DD-PBE0 on HSE06 geometries predicts that Sc on Hf's site next to W on Hf's site in HfZrO4 in Pc (polar orthorhombic phase, Hf and Zr in alternate (001) planes, charge 0, spin 1/2, about C1 symmetry, nucleus: W with 7 O at 1.94 to 2.23 Å, part of the defect and with the most spin) (remark: transition-metal guests' couplings missed their lab check; much of the isotropic part may be the PAW potential's error; the PAW potential made test molecules' isotropic parts too large; the orbital term is left out, and may be large; the isotropic part lacks core polarization) has an A_iso(¹⁸³W) of -194 MHz. DD-PBE0 on HSE06 geometries predicts that a nearest-neighbor W_Hf–Sr_Hf pair in monoclinic hafnium oxide (charge +1, spin 1/2, about C1 symmetry, nucleus: W with 7 O at 1.80 to 2.24 Å, part of the defect, 3.87 Å from the atom with the most spin) (remark: transition-metal guests' couplings missed their lab check; this charge is never the stable one; the PAW potential made test molecules' isotropic parts too large; the isotropic part lacks core polarization) has an A_iso(¹⁸³W) of -0.04 MHz. HSE06 predicts that W on Al's site in wurtzite AlN in P63mc (charge 0, spin 3/2, about Cs symmetry, nucleus: W with 4 N at 2.00 to 2.18 Å, part of the defect and with the most spin) (remark: transition-metal guests' couplings missed their lab check; the ground state is unsure; much of the isotropic part may be the PAW potential's error; the PAW potential made test molecules' isotropic parts too large; the orbital term is left out, and may be large; the isotropic part lacks core polarization; in a test radical the isotropic part was over 25% off the all-electron value) has an A_iso(¹⁸³W) of -24.6 MHz.